DFT results

| compound | theory | remark | result |
|---|---|---|---|
| Fd-3m LaPt2(111) on Pa-3 MgSe2(100) | r²SCAN+rVV10 | this method failed a lab check: work of separation | work of separation W_sep 3.21 J m⁻² |
| I-43d Bi4Ge3O12(100) on I4/m XeIF7(001) | r²SCAN+rVV10 | - | work of separation W_sep 0.185 J m⁻²; shortest nearest-neighbour distance across the interface 2.69 angstrom; interface dipole 0.492 eV |